Calculated properties

| compound | symmetry | method | mass per unit volume [g/cm3] | formation energy with respect to competing phases [meV atom⁻¹] | E$_{coh}$ [eV/atom] |
|---|---|---|---|---|---|
| KReCl4 | P4/mmm | r²SCAN | 3.20 | 37 | 3.61 |